Simulation summary

| formula | space group | case | method | remark | result |
|---|---|---|---|---|---|
| WMoO6 | - | sheet, +2% uniaxial strain in its plane, at right angles to a shortest lattice vector, other dimensions held | DFT (PBE) | - | directionally averaged hole effective mass (harmonic mean) 1.292 m₀; strain energy 2.311 meV atom⁻¹; uniaxial membrane stress (negative in compression) 2.288 N/m |
| B$_{2}$CdI$_{8}$ | P$\bar{3}$m1 | - | PBE+D3(BJ) | doubtful | directionally averaged hole effective mass (harmonic mean) 1.034 m₀ |
| Ca3P2 | P-3m1 | +1% uniaxial strain along [11-20] | DFT (LDA) | - | directionally averaged hole effective mass (harmonic mean) 0.380 m₀; strain energy 0.344 meV atom⁻¹; applied uniaxial stress (σ > 0 for tension) 0.489 GPa |
| GeSc$_{4}$Te$_{7}$ | P$\bar{3}$m1 | - | DFT (LDA) | - | directionally averaged hole effective mass (harmonic mean) 0.393 m₀ |
| PtTe$_{2}$ | - | two-dimensional crystal, +1.5% uniaxial strain along a shortest lattice vector | DFT (r2SCAN) | - | directionally averaged hole effective mass (harmonic mean) 0.463 m₀; strain energy 1.900 meV atom⁻¹; uniaxial membrane stress (negative in compression) 1.026 N/m |
| tausonite (O$_{3}$SrTi) | - | - | r2SCAN+rVV10 | doubtful | directionally averaged hole effective mass (harmonic mean) 1.145 m₀ |
| AgCuO$_{6}$Ta$_{2}$ | R32 | - | DFT (PBE) | doubtful | directionally averaged hole effective mass (harmonic mean) 4.271 m₀ |
| GaAlSb2 | Cm | - | vdW-DF-cx | - | directionally averaged hole effective mass (harmonic mean) 0.079 m₀ |
| LaLuO$_{3}$ | R$\bar{3}$c | - | DFT (PBEsol) | - | directionally averaged hole effective mass (harmonic mean) 0.913 m₀ |
| β-Si3N4 | P63/m | - | DFT (r2SCAN) | - | directionally averaged hole effective mass (harmonic mean) 1.032 m₀ |
| ordered Ga$_{0.5}$Al$_{0.5}$As | Cm | +0.8% uniaxial strain along [100] | DFT (LDA) | - | directionally averaged hole effective mass (harmonic mean) 0.137 m₀ |
| KLaTi2O6 | Pmm2 | on the lattice of KLaHf2O6 | DFT (r2SCAN) | - | directionally averaged hole effective mass (harmonic mean) 1.575 m₀ |